Computed values

thallium chloride TlCl (space group #225), substitutional Mg on the Tl site (Mg(Tl)), substituted fraction x = 1/16
functional: RS-DDH
remark: doubtful
net spin moment of the cell: 0.000 μB
largest spin moment on one atom: 0.000 μB

OsGa2 (space group Fddd), (001) surface, 4.3 Å film
functional: r2SCAN
surface energy: 1.88 J/m²

barium tantalum oxide Ba2TaO4 (space group #139), neutral Ta vacancy (V(Ta)), 35-atom host supercell, chemical potentials taken from the elemental phases
functional: r2SCAN
remark: doubtful: it includes the strain energy of another functional's geometry
formation energy: -0.62 eV

intermetallic Ba4SrIn6 (space group #187), substitutional Al on the In site (Al(In)) (10-fold site), substituted fraction x = 1/18
functional: r2SCAN
density of states within about 0.4 eV of the Fermi level: 0.648 states/eV per atom

cobalt nickel silicide CoNi2Si6 (space group #12)
functional: PBEsol
remark: doubtful: the k-mesh, or the interpolation on it, may be too coarse
density of states within about 0.4 eV of the Fermi level: 0.186 states/eV per atom

intermetallic SrAu3 (11-20) (space group #166), d_slab = 4.7 Å
functional: r2SCAN+SOC
density of states within about 0.2 eV of the Fermi level: 0.268 states/eV per atom

intermetallic PdAu4Ag4 (100) (space group #139), d_slab = 8.6 Å
functional: HSE06
work function: 4.50 eV

intermetallic W3Cr2 (110) (space group #123), d_slab = 6.4 Å
functional: HSE06
calculated band gap: 0.00 eV